Computed values

Pt4VS3Se7 in Cm, 2D form, 2 monolayers by r²SCAN+D3(BJ) => max. atomic spin moment ms 1.377 Bohr magnetons, DOS within ~0.2 eV of EF 0.120 states/eV per atom, spin polarization around the Fermi energy 48.99 %
PtMnBaO6 in P312, (11-20)-oriented surface, slab thickness = 10.2 Å by BLYP => max. atomic spin moment ms 2.273 Bohr magnetons